Computed values

Ge$_3$Sn$_6$C (R3m) by GAM → D(E) averaged from about 0.2 eV below to about 0.2 eV above E$_F$ 0.164 states/eV per atom
HfTiInN (P-3m1) by DFT (PBEsol) → D(E) averaged from about 0.2 eV below to about 0.2 eV above E$_F$ 0.406 states/eV per atom, polycrystalline shear modulus in the Voigt-Reuss-Hill approximation 98.91 GPa, aggregate Young's modulus Y (VRH) 243.9 GPa, C11 288.6 GPa, C12 87.11 GPa, C13 87.28 GPa